compound & symmetry & system & method & remark & result \\
\hline
interstitial oxygen at an asymmetric 77° grain boundary in hexagonal close-packed ruthenium, boundary planes (9 -5 -4 -3)/(-3 8 -5 -7) & - & site 47 of 116, sorted from most to least stable with an ML potential, 1.09 solute atoms nm⁻² & DFT (PBEsol) & not checked against measurements & segregation energy from its most stable site in bulk Ru (negative if bound) -1.06 eV \\
gas-phase dissociative electron attachment e⁻ + Zn(OH)(Me-amd) → Zn(OH)⁻ + Me-amd & - & Me-amd: N,N'-dimethylacetamidinato & ωB97M-V//ωB97X-D3(BJ) & not checked against measurements & thermochemical threshold energy at 0 K 2.07 eV \\
Sn-doped anatase TiO$_{2}$ (1 Sn replacing Ti per 8 f.u.) & - & epitaxial (001) film, +2% in-plane biaxial strain, P2 symmetry & r²SCAN+rVV10 & not checked against measurements & effective coordination number of Sn 6; largest displacement of Sn from its ideal site 0.01 Å; largest displacement of O from its ideal site 0.09 Å \\
ruthenium aluminide (RuAl) & No. 221 & freestanding (110) thin film (t = 1.9 nm), 9 atomic planes, ordered array of 7.9 H adatoms per nm² on the upper surface, at 300 K, current flow in the [1-10] direction & RPBE on rescaled r²SCAN geometries & not checked against measurements; a slightly lower magnetic state may exist & ballistic conductance per width 20.6 G₀/nm; ballistic conductance per cross-sectional area 0.830 ×10¹⁵ S/m²; ratio to the bulk's ballistic conductance per area 0.625; ratio to the bulk's conductivity (at the same constant relaxation time) 0.514 \\
MoO$_{2}$Cl$_{2}$ adsorbate on a clean wurtzite ZnO(10-10) slab & - & 0.75 intact molecules per nm² & r²SCAN+rVV10 & not checked against measurements; partly dissociated, with a bond stretched by over 18%; at best metastable, as a reacted form is lower in r2SCAN+rVV10 & adsorption energy (negative if bound) -2.79 eV \\
thermal ALD of Al3Ti on Al-terminated Al3Ti(110) from Ti(CH3)2Cp2, then Al(CH3CH(CH2)CH3)3 & - & doses: 10 Pa for 2 s then 100 Pa for 10 s, with 5 s purges & a mean-field microkinetic model on RPBE//rev-vdW-DF2 (worse than guessing on published processes) & this model missed its lab check; the model has no sink for the precursor's carbon, so any that stays limits growth; no growth of Al3Ti, with solid TiC favoured; that may be false, as this functional puts deposition too far uphill; not yet steady & net Al growth per cycle (400 °C) 0.00 atoms/nm²; net Ti growth per cycle (400 °C) 0.00 atoms/nm² \\
amorphous Al2O3 with 7.2 OH per nm² & - & H2 adsorbed on a full inhibitor layer of aniline (bound by aniline + OH* → C6H6N* + H2O; 4.5 per nm²), 1.11 nm² cell, gas at 10 Pa & transition-state theory on r²SCAN+rVV10 & this method missed its lab check on layers' densities and losses; one patch of a glass that a learned potential made; the slab has a lower form & log10 of the equilibrium fractional coverage by the intact molecule, ignoring reactions (250 °C) -9.0 \\
the aqueous equilibrium [Fe(C4H4O6)(H2O)4]⁺ ⇌ [Fe(C4H3O6)(H2O)3] + H2O + H⁺ & - & ligand, in any protonation state: L-tartrate & r²SCAN-D4/SMD//B3LYP-D4 with no outer waters and a literature proton hydration energy & the same calculation in ωB97M-V/SMD missed its lab check; the method's mean absolute error on like measurements is 4.0 log units & pKa at 25 °C -0.5 \\
amorphous oxide with a metal composition of In:Ga:Zn = 1:4:1 & - & O atom (bonded to 3 Ga at 1.83 to 2.16 Å), quenched structure 1, no defects & r²SCAN with semicore states & such values missed their lab check; a learned potential made the glass & quadrupole coupling C_Q of ¹⁷O -4.55 MHz \\
(001)-oriented polar orthorhombic Hf$_{0.5}$Zr$_{0.5}$O$_{2}$ (space group Pca2_1) between short-circuited (110)-oriented molybdenum electrodes & - & 8 cation planes thick, ordered alloy, bcc Mo strained to fit the film, abrupt single-domain model, polarization counted from cubic fluorite, with 1/2 O added and 1/2 H added for each outermost cation at its top interface, polarized away from the top interface, planes counted from the interface that the polarization points away from & r²SCAN+rVV10 & not checked against measurements & mean cation Bader charge in cation plane 7 2.66 e; mean cation Bader charge in cation plane 8 2.27 e \\
Ti/Mo interface with (0001)_hcp ∥ (110)_bcc & - & listed bottom to top, 14:15 surface-cell match, strain ≤ 0.7%, close-packed rows parallel & r2SCAN meta-GGA & an idealized interface & interlayer spacing (between the lower Ti and the upper Mo) 2.24 Å; shortest Ti-Mo distance (between the lower Ti and the upper Mo) 2.66 Å \\
Ga$_{2}$O$_{3}$ with an amorphous structure & - & Ga atom (with a share of the trapped electrons; neighbours O at 1.90, 1.94, 2.07 and 2.34 Å; nearest metal Ga at 2.46 Å; 1.66 Å from the defect) at an O vacancy (charge 0; the missing O was bonded to 3 Ga; nearest metals Ga at 1.1 Å, Ga at 1.7 Å, Ga at 2.6 Å, Ga at 3.1 Å and Ga at 3.5 Å) & LAK on r²SCAN geometries & such values missed their lab check; a learned potential made the glass & quadrupole coupling C_Q of ⁷¹Ga -27.3 MHz; field-gradient asymmetry η 0.54 \\
TiI$_{2}$* → TiI* + I* on N/Ti-terminated TiN(100) & - & - & harmonic transition-state theory on optB88-vdW//rev-vdW-DF2 & the same calculation in rev-vdW-DF2 missed its lab check on barriers; the saddle has no imaginary mode on a rigid slab & log10 of the forward rate constant in s⁻¹ (200 °C) -1.3; log10 of the forward rate constant in s⁻¹ (300 °C) 1.0; log10 of the forward rate constant in s⁻¹ (400 °C) 2.7; log10 of the backward rate constant in s⁻¹ (300 °C, per site at unit coverages) 10.5 \\
neutral Fe atom interacting with a neutral In atom in vacuum & - & lowest-lying state found, unrestricted orbitals & scalar-relativistic MP2 & less sure, as one determinant describes the pair poorly; unlike r2SCAN's & net number of unpaired spins (1.5 Å apart) 5; net number of unpaired spins (1.6 Å apart) 1 \\
H-elimination step cyclo[C(O)CH$_{2}$CHCHCHCH$_{2}$CH$_{2}$CH]* → cyclo[C(O)CH$_{2}$CHCHCHCHCH$_{2}$CH]* + H* on an Cu(111) slab & - & - & harmonic transition-state theory on r²SCAN+rVV10//rev-vdW-DF2 & the same calculation in rev-vdW-DF2 missed its lab check on barriers & log10 of the forward rate constant in s⁻¹ (200 °C) 6.8; log10 of the forward rate constant in s⁻¹ (300 °C) 7.9; log10 of the forward rate constant in s⁻¹ (400 °C) 8.8; log10 of the backward rate constant in s⁻¹ (300 °C, per site at unit coverages) 7.8 \\
titanium diboride (TiB$_{2}$) & No. 191 & migration of the H interstitial, at the top of the highest barrier on the 3D diffusion pathway, 2 B neighboring H & r2SCAN meta-GGA & - & shortest H-B distance 1.25 Å; distance of H from the nearest ideal B site 1.10 Å; length of H's hop 1.36 Å \\
an isolated pair of neutral Be and Pb atoms & - & lowest electronic state found, classical scattering by the repulsive part of the potential, by centre-of-mass energy & scalar-relativistic r²SCAN & not checked against measurements & momentum-transfer cross section (at 100 eV) 2.75 Å²; momentum-transfer cross section (at 300 eV) 1.53 Å²; momentum-transfer cross section (at 1000 eV) 0.698 Å²; momentum-transfer cross section (at 3000 eV) 0.304 Å² \\
InAs (F-43m) with Ge on 3.7% of the As sites (6.6×10²⁰ cm⁻³) & - & periodic array of neutral dopants, at the undoped r2SCAN+rVV10 lattice, no spin-orbit coupling & r2SCAN meta-GGA & not checked against measurements & shift of the valence band edge on doping (aligned at the host's cores) 0.144 eV; spectral weight kept by the valence band edge 88 %; share of the valence band edge on Ge 9.3 %; shift of the conduction band edge on doping (aligned at the host's cores) 0.083 eV; spectral weight kept by the conduction band edge 98 %; share of the conduction band edge on Ge 1.4 % \\
Al(CH$_{3}$)$_{2}$Cl$_{2}$* → Al(CH$_{3}$)$_{2}$Cl* + Cl* on Al/Ni-terminated NiAl(110) & - & - & harmonic transition-state theory on optB88-vdW//rev-vdW-DF2 & the same calculation in rev-vdW-DF2 missed its lab check on barriers & log10 of the forward rate constant in s⁻¹ (200 °C) 8.8; log10 of the forward rate constant in s⁻¹ (300 °C) 9.4; log10 of the forward rate constant in s⁻¹ (400 °C) 9.9; log10 of the backward rate constant in s⁻¹ (300 °C, per site at unit coverages) 10.1 \\
a 5-layer stack of MoS2 in AbA BcB AbA BaB CbC stacking & - & sites lettered from the bottom, anions in capitals & HSE06 on r²SCAN+rVV10 geometries & not checked against measurements & computed band gap 1.48 eV \\
monoclinic zirconia & - & Cd substitutional on Zr, charge-state-specific ground-state geometry & DD-r²SCAN & not checked against measurements & lowest principal value of the elastic dipole (positive if it expands the crystal) (charge 0) 3.2 eV; middle principal value of the elastic dipole (positive if it expands the crystal) (charge 0) 10.8 eV; highest principal value of the elastic dipole (positive if it expands the crystal) (charge 0) 14.0 eV \\
the gas-phase dissociative ionization e⁻ + MoHF3 → MoF3⁺ + H + 2 e⁻ & - & - & r²SCAN-D4//ωB97X-D3(BJ) & not checked against measurements & thermochemical threshold energy at 0 K 11.84 eV \\
SiH$_{2}$Cl$_{2}$* → SiH$_{2}$Cl* + Cl* on Si-terminated C54-TiSi$_{2}$(111) with 8.8 Br/nm² preadsorbed & - & A = 1.36 nm² & r²SCAN+rVV10//rev-vdW-DF2 & the same calculation in rev-vdW-DF2 missed its lab check on clean surfaces' barriers; the layer has a lower arrangement that the search missed; the surface itself rearranges; counts from the reactant's rearranged layer; the top may be too high, as its layer is in a higher form than the reactant's; the search may have missed a lower arrangement of the layer; may include a further rebuilding of the surface; the layer is metastable; only an estimate, as no saddle converged; it binds differently on the clean surface; the clean surface's value is doubtful & energy of the transition state less that on the clean surface, both relative to the gas 3.26 eV \\
amorphous In-Ga-Zn oxide (In:Ga:Zn = 1:1:4) & - & O atom (neighbours Zn at 1.87 Å (which has 4 O), Zn at 2.07 Å (4 O), In at 2.10 Å (5 O), Zn at 2.44 Å (5 O); 3.99 Å from the defect) at an O vacancy (charge 0; the missing O was bonded to 1 Ga and 2 Zn; nearest metals Ga at 1.5 Å, Zn at 1.7 Å, Zn at 1.7 Å, Zn at 3.4 Å and Zn at 3.4 Å) & LAK ΔSCF on r²SCAN geometries & not checked against measurements; a learned potential made the glass & core-level O 1s binding-energy shift (relative to its element's mean in the defect-free film) -0.62 eV \\
the gas-phase dissociative electron attachment e⁻ + RhO2 → RhO + O⁻ & - & - & CCSD(T)//ωB97X-D3(BJ) & not checked against measurements; some of this molecule's thresholds have a large triples correction & thermochemical threshold energy at 0 K 3.30 eV \\
rock salt GaN with Li on 12.5% of the cation sites and Nb on 12.5% of the cation sites & - & stress-free, one quasi-random Ga36Li6Nb6N48 cell & HSE06 on r²SCAN+rVV10 geometries & the same calculation in r2SCAN+rVV10 missed its lab check & energy relative to the wurtzite phase 441.6 meV per formula unit \\
wurtzite GaN with Ca on 16.7% of the cation sites and Ta on 8.33% of the cation sites & - & stress-free, one quasi-random Ga36Ca8Ta4N48 cell & r²SCAN+rVV10 & - & effective coordination number of Ga 3.9; mean bond length of Ga 1.956 Å; effective coordination number of Ca 4.0; mean bond length of Ca 2.264 Å; effective coordination number of Ta 3.9; mean bond length of Ta 1.949 Å \\
reaction W(C6H6)2(g) + 5 SiH2Cl2(g) → WSi2(s) + 3 SiCl2(g) + 6 C2H2(g) + 3 H2(g) + 4 HCl(g) & - & - & RPBE//rev-vdW-DF2 & this method missed its lab check, putting depositions too far uphill & electronic reaction energy 16.26 eV; reaction free energy with each gas at 1 bar (200 °C) 8.14 eV; reaction free energy with each gas at 1 bar (300 °C) 6.62 eV; reaction free energy with each gas at 1 bar (400 °C) 5.10 eV \\
polar orthorhombic (Pca21) Hf$_{0.5}$Zr$_{0.5}$O$_{2}$ with Be on 3.12% of the cation sites and compensating vacancies on 1.56% of the O sites & - & zero external stress, single Zr$_{16}$Hf$_{15}$BeO$_{63}$ SQS cell, concerted ferroelectric switching by O migration across the cation layers via Pbcm & HSE06 on r²SCAN+rVV10 geometries & - & computed band gap (at the transition state) 5.12 eV \\
low-density a-InGaZnO$_{4}$ (ρ = 4.75 g/cm³) & - & O atom (bonded to 2 In, 1 Ga and 1 Zn; 3.58 Å from the defect) at interstitial H (charge -1; as a hydroxyl; nearest metals Ga at 2.4 Å, Zn at 2.6 Å, In at 2.8 Å, Zn at 3.3 Å and Zn at 3.4 Å) & r2SCAN meta-GGA & such values missed their lab check; a learned potential made the glass; metals trap two of the electrons, and in HSE06 such forms are almost never as stable as charge +1; includes a lasting rearrangement of the glass; the sign means little, as η is near 1 & quadrupole coupling C_Q of ¹⁷O -2.23 MHz; field-gradient asymmetry η 0.95 \\
gas-phase oxidative addition Ru(C2H5)Cp(CO) + CH4 → RuH(C2H5)(CH3)Cp(CO) & - & - & PBE0-D3(BJ)//ωB97X-D3(BJ) & the same calculation in ωB97M-V missed its lab check on activation energies; a lower saddle may exist & transition-state enthalpy at 298 K (relative to the separated reactants, singlet path, step 1 of 2) 58.1 kJ/mol \\
unpassivated, adsorbate-free Ge(001) surface, 2×1 & - & reaction Ge2H6(g) → Ge2H5* + H* (dissociative adsorption) at the two atoms of one dimer (bare Ge and bare Ge), surface supercell of 2.56 nm² & rev-vdW-DF2//r²SCAN+rVV10 & not checked against measurements & adsorption energy before reaction (negative if bound) -0.51 eV; reaction energy (from the separated reactants to the product) -1.59 eV \\